First-principles data

Task: estimate the r2SCAN meta-GGA result for In2Si2O7(110) (C2/m, No. 12).
Answer: ionization energy 7.6 eV